First-principles data

- RuWO4 (I41md): HSE06 formation energy per atom -1.63 eV atom⁻¹
- ZnCdSn2O6 (#146): r²SCAN formation energy per atom -1.67 eV atom⁻¹
- ScPt2Sn (P4/mmm): AM05 formation energy per atom -0.83 eV atom⁻¹
- IrRh4Al5 (#83): MACE-MPA-0 (machine-learned potential) formation energy per atom -1.08 eV atom⁻¹
- SbPTeSe2 (Cm): r²SCAN+rVV10 formation energy per atom -0.06 eV atom⁻¹
- K2GaO2F (P-3m1): HSE06 formation energy per atom -1.98 eV atom⁻¹
- Y3CuSe6 (#2): BLYP (remark: doubtful: it includes the strain energy of another functional's geometry) formation energy per atom -1.39 eV atom⁻¹
- YInSc2Al2N6 (#8): SCAN+rVV10 (remark: doubtful: it includes the strain energy of another functional's geometry) formation energy per atom -1.46 eV atom⁻¹
- InGa2BSb4 (#160): HSE06 formation energy per atom 0.07 eV atom⁻¹
- RbNaZn2P2 (P-3m1): r²SCAN formation energy per atom -0.55 eV atom⁻¹
- ZrMo2SiC4 (P3m1): BLYP (remark: doubtful: it includes the strain energy of another functional's geometry) formation energy per atom -0.06 eV atom⁻¹
- AlSn3C3N (#6): HSE06 formation energy per atom 0.38 eV atom⁻¹
- Pt4ZrS5Se5 (#156): r²SCAN (remark: doubtful: it includes the strain energy of another functional's geometry) formation energy per atom -0.69 eV atom⁻¹
- Zr2VGaN (#36): PET-OMat-S (machine-learned potential) formation energy per atom -0.90 eV atom⁻¹
- AlSnS2 (R-3m): OFR2 formation energy per atom -0.82 eV atom⁻¹
- Ir3Ga (Cmmm): vdW-DF-cx formation energy per atom -0.15 eV atom⁻¹
- PdCu4Sn (#216): PET-OMat-S (machine-learned potential) formation energy per atom -0.08 eV atom⁻¹
- KLiAl2Si2 (P4mm): MACE-MPA-0 (machine-learned potential) formation energy per atom -0.07 eV atom⁻¹
- Ti2MoZn (#225): LDA formation energy per atom -0.18 eV atom⁻¹
- AsGa2Al2N5 (R3m): PBEsol formation energy per atom -0.54 eV atom⁻¹
- Mo2ZrCN2 (#156): r²SCAN formation energy per atom -0.59 eV atom⁻¹
- ZrPtGe (P-62m): LDA (remark: doubtful: it includes the strain energy of another functional's geometry) formation energy per atom -1.01 eV atom⁻¹
- SrAg2Te2 (#164): MACE-MPA-0 (machine-learned potential) formation energy per atom -0.76 eV atom⁻¹
- ScPt5Si (#123): r²SCAN formation energy per atom -1.02 eV atom⁻¹